First-principles data

crystal; symmetry; case; functional; result; measured
ScTi2Sn; Cmcm; -; r2SCAN+rVV10, for its lowest face; "specific surface energy 1.02 J/m^2; workfunction ϕ 3.32 eV"; -
yttrium monoaluminate; Pnma; -; DFT (r2SCAN); ΔEf -3.6 eV atom⁻¹; formation enthalpy -1813.4 kJ/mol, or -3.7589 eV/atom (perovskite, 298 K)
Ca5CdO6; C2/m; -; DFT (r2SCAN); "G 75 GPa; Young's modulus E 186 GPa"; -
Ag2CdSiS4; Pmn21; interstitial Mg; r2SCAN, against HSE06's band edges; "donor energy level below the bottom of the conduction band 0.44 eV; deepest defect level measured from the nearest band edge 0.47 eV"; -
BiGeTe3; P-31m; -; rev-vdW-DF2; ΔEf -0.1 eV atom⁻¹; -
perovskite strontium hafnium sulfide; Pnma; -; hybrid DFT (HSE06); "calculated Eg (direct) 2.32 eV; calculated Eg^SOC 2.22 eV"; -
CuScSeS; P3m1; -; r2SCAN+rVV10; "ρ_calc 4.79 g/cc; energy of cohesion 4.91 eV atom⁻¹"; -
Nb2GaC MAX phase; P63/mmc; dilute Zr solute; DFT (r2SCAN); "Zr solution enthalpy -1.27 eV; solution energy of Zr at the solubility limit 0.18 eV; Zr-induced volume change per dopant atom 5.6 Å³"; -
MgGa3As3Te; R3m; neutral Te vacancy, Te-rich; r2SCAN+rVV10; defect formation energy 2.9 eV; -
filled β-Mn-type Mo3Pt2N; -; -; DFT (r2SCAN); net spin moment 0.0 Bohr magnetons per atom; -
PbGa2Te2Se2; Pccn; spin-restricted; HSEsol; atomic volume 29 Å³/atom; -
Cd16Be7MoO24; Pm; (010) surface; DFT (r2SCAN); surface formation energy 0.8 J/m^2; -